crystal	system	functional	remark	ΔE, separated reactants → adsorbed products [eV]
wurtzite CoO(0001) with 5.7 bridging OH per nm² (a model of cobalt's native oxide)	reaction O-[C6H11]* + Hf(NMe2)4 → O-Hf(NMe2)3* + [C6H11]NMe2* (Hf(NMe2)4 = tetrakis(dimethylamido)hafnium) at a full inhibitor layer of 3-hexyne (bound by hexyne + H* → C6H11*; 2.8 per nm²), less one molecule per cell,, 1.40 nm² cell	optB88-vdW//r2SCAN+rVV10	not checked against measurements; this method nearly closes the oxide's gap	-0.89